TaSe2, 2D sheet, two layers, parallel, Se over Ta by DFT (LDA) → work function 4.97 eV
Mn2SSe2, 2D sheet by SOGGA → work function 5.24 eV